Computed values

At the HSE06 level, Cu2CoBr4 in I-42m shows a unit cell dimension a of 5.794 Å, a c of 11.11 Å, a density ρ of 4.505 g/cc, an average distance from each atom to its closest neighbor of 2.445 Å and an average distance between Cu and its 4 nearest neighbours of 2.483 Å.